{"formula": "GeHf4Si", "sg": "No. 124", "case": "substitutional Ti impurity at the Hf site, 1-in-16 replacement", "xc": "optPBE-vdW", "density of states within about 0.4 eV of the Fermi level [states/eV per atom]": 0.483}